Computed values

Q: What does r2SCAN give for InAlO2 in Pbca?
A: The net magnetic moment μ is 0.00 Bohr magnetons per atom.

Task: estimate the r²SCAN+rVV10 result for Lu5PtTe4 in I4/m.
Answer: net magnetic moment μ 0.00 Bohr magnetons per atom

Q: What does r²SCAN+rVV10 give for TlAgCdSe2 in I-4m2?
A: The net magnetic moment μ is 0.00 Bohr magnetons per atom.

Task: estimate the r²SCAN+rVV10 result for SbTeI in C2/m.
Answer: net magnetic moment μ 0.00 Bohr magnetons per atom

Q: What does r2SCAN give for lithium potassium tungstate (KLiWO4) in P6_3?
A: The net magnetic moment μ is 0.00 Bohr magnetons per atom.

Task: estimate the PBEsol result for PdAs3 in Im-3.
Answer: net magnetic moment μ 0.00 Bohr magnetons per atom

Q: What does r²SCAN+rVV10 give for NaSc4Se5 in R3m?
A: The net magnetic moment μ is 0.00 Bohr magnetons per atom.

Task: estimate the HSE06 result for KMoO3F in P2_1/m.
Answer: net magnetic moment μ 0.00 Bohr magnetons per atom

Q: What does r²SCAN+rVV10 give for P4O7S in Pmn21?
A: The net magnetic moment μ is 0.00 Bohr magnetons per atom.

Task: estimate the r2SCAN result for Li2NiP2 in Immm.
Answer: net magnetic moment μ 0.00 Bohr magnetons per atom

Q: What does rev-vdW-DF2 give for platinum(IV) iodide (PtI4) in Cmmm?
A: The net magnetic moment μ is 0.00 Bohr magnetons per atom.

Task: estimate the r²SCAN+rVV10 result for Ba2Pb in Pnma.
Answer: net magnetic moment μ 0.00 Bohr magnetons per atom

Q: What does r²SCAN+rVV10 give for RbCl5 in Cm?
A: The net magnetic moment μ is 0.00 Bohr magnetons per atom.

Q: What does r²SCAN+rVV10 give for KInIBr3 in Pm?
A: The net magnetic moment μ is 0.00 Bohr magnetons per atom.

Q: What does rev-vdW-DF2 give for radium sulfide (RaS) in Cmcm?
A: The net magnetic moment μ is 0.00 Bohr magnetons per atom.

Task: estimate the HSE06 result for K4TiO4 in P-43m.
Answer: net magnetic moment μ 0.00 Bohr magnetons per atom

Q: What does HSE06+D3 give for CsCd2Br5 in Cmmm?
A: The net magnetic moment μ is 0.00 Bohr magnetons per atom.

Task: estimate the r2SCAN result for Re2AlB in P63/mmc.
Answer: net magnetic moment μ 0.00 Bohr magnetons per atom

Task: estimate the r2SCAN result for KAgZnS2 in P3m1.
Answer: net magnetic moment μ 0.00 Bohr magnetons per atom

Q: What does r2SCAN give for Sr3ZnN in Pm-3m?
A: The net magnetic moment μ is 0.04 Bohr magnetons per atom.

Q: What does r2SCAN give for ScInS2 in P6_3/mmc?
A: The net magnetic moment μ is 0.00 Bohr magnetons per atom.

Task: estimate the r2SCAN result for K2Ba2O3 in I2_13.
Answer: net magnetic moment μ 0.00 Bohr magnetons per atom

Q: What does r2SCAN give for RbAlBr4 in I41/a?
A: The net magnetic moment μ is 0.00 Bohr magnetons per atom.

Task: estimate the r²SCAN+rVV10 result for RbLiPb2Te3 in R3m.
Answer: net magnetic moment μ 0.00 Bohr magnetons per atom